Computed values

Compound	Symmetry	Case	Theory	Remark	Result
layered perovskite potassium tetrafluoronickelate	-	neutral nickel vacancy, 28-atom supercell	PBE	-	mean outward NN displacement Δr around the defect 0.276 Å; max. displacement of host atoms 0.391 Å
rhombohedral MgPbSe₂	R3̄m	(112̄0) face, 4.1-Å-thick slab	WC	-	computed smallest direct gap 2.414 eV
tetragonal Ge₂Ni₂Sr	I4/mmm	(101) face, 3.8-Å-thick slab	optB88-vdW	-	work function 4.5 eV
trigonal C₂GePb₃	P3m1	(112̄0) face, 6.0-Å-thick slab	PBE+D3	-	ionisation energy 3.6 eV
rhombohedral AgBiSe2	R-3m	neutral Ag-on-Bi antisite, 28-atom cell	PBEsol	-	mean outward NN displacement Δr around the defect -0.063 Å; max. displacement of host atoms 0.091 Å
monoclinic K₆O₇Si₂	P2₁/c	neutral hydrogen at an interstitial site, 30-atom supercell	PBEsol	doubtful: the moment doesn't fit the electron count, so bands are partly filled on this k-mesh	total spin moment m_s of the cell 0.833 Bohr magnetons; maximum atom-resolved spin moment 0.161 Bohr magnetons
orthorhombic AlGaN₂	Pca2₁	(100) face, 11.0-Å-thick slab	HSE06@PBE	-	computed electronic band gap 3.3 eV
tetragonal GeO₄Sn	P4̄2₁m	(100) face, 4.6-Å-thick slab	PBEsol	-	ionisation energy 8.4 eV
alpha-Si3N4	P31c	neutral O interstitial, 28-atom cell, N-rich	PBEsol	doubtful: it includes the strain energy of another functional's geometry	formation energy E_f 1.3 eV
Li2SO	P63mc	-	PBE	-	ω_max(Γ) of the simulation cell 644.6 1/cm
NaCl-type lithium hydride	-	-	RPBE	-	computed electronic band gap 3.2 eV
RhCo	R-3m	(10-10) surface, 5.3 Å film	PBE	-	DOS within ~0.2 eV of E_F 1.487 states/eV per atom; spin polarization near E_F -43.06 %; maximum atom-resolved spin moment 2.075 Bohr magnetons